DFT results

compound & space group & case & theory & remark & result \\
\hline
Ag2In2SO3 & Pm & neutral Ag vacancy (next to 1 O and 1 S), 32-atom cell, from the pure elements & r2SCAN & doubtful: it includes the strain energy of another functional's geometry & formation energy E_f 0.5 eV \\
Pd6Sb2P & P-62m & - & PET-MAD-S 1.6 (machine-learned potential) & without LO-TO splitting & maximum zone-center phonon frequency (no LO-TO splitting) 272 cm^-1 \\
MoAl & - & (100)-cut slab, around 8 angstroms thick, outermost aluminum swapped out for silicon & HSE06 & - & density of states N(E) averaged over approximately EF ± 0.2 eV 0.590 states/eV per atom \\
WAl5 & P6322 & substitutional Pb on the Al site (PbAl) (site 1 of 3), on 1 of 40 sublattice sites & HSE12s & - & density of states N(E) averaged over approximately EF ± 0.4 eV 0.169 states/eV per atom \\
ordered LaSe0.8S0.2 & I4/mmm & (100) surface, film 8.5 angstroms in thickness & TASK & - & calculated band gap Eg 0.0 eV \\
ZrCu2Si2 & I4/mmm & (100) surface, film 5.6 angstroms in thickness & PBEsol & - & surface formation energy 2.0 J m⁻² \\
Cs2In2As2S & - & (110)-cut slab, approximately 12 Å thick, indexed in the ordered unit cell, with Rb on the outermost Cs sites & HSE12 & - & electron affinity χ 2.1 eV \\
Ti2TaW2Mo4 & C2/m & (100) surface, 19.1 Å film & GAM & - & electron work function 4.0 eV \\
BaSr2Cu & R3m & neutral Cu vacancy, 28-atom cell & r2SCAN & - & mean radial displacement of the defect's first coordination shell (positive outward) 0.040 Å; displacement d_max of the most displaced host atom 0.044 Å \\
tetragonal AgTaO3 & - & (100) surface, film 11.0 angstroms in thickness & MACE-MPA-0+D3(BJ) (machine-learned potential) & - & surface formation energy 1.2 J m⁻² \\
2H delafossite CuAlO2 & - & substitutional As on the Al site (AsAl), on 1 of 8 sublattice sites & HSE06 & - & calculated maximum bandgap in the neighbourhood of the Fermi energy 2.443 eV; calculated HOMO-LUMO gap 2.443 eV \\
B19 MoRh & Pmma & - & HSE03 & - & density of states N(E) averaged over approximately EF ± 0.2 eV 0.672 states/eV per atom; mean Fermi velocity ⟨vF⟩ 6.062 10⁵ m/s \\
Ru3Co2Cu & Amm2 & (010) surface, 6.6 Å film & r2SCAN & doubtful & electron work function 4.4 eV \\
HoAsO4 & I41/amd & - & r2SCAN & doubtful: it includes the strain energy of another functional's geometry & formation energy -2.5 eV atom⁻¹ \\
BaMg2Au2 & I4/mmm & substitutional Li on the Au site (LiAu), on 1 of 10 sublattice sites & HSE06 & - & density of states N(E) averaged over approximately EF ± 0.4 eV 0.453 states/eV per atom \\
BaMoW2Se3 & P21/m & - & LDA & doubtful: it includes the strain energy of another functional's geometry & ΔH_mix relative to BaMo3Se3 (P63/m) and BaW3Se3 (P63/m) -1.868 meV atom⁻¹ \\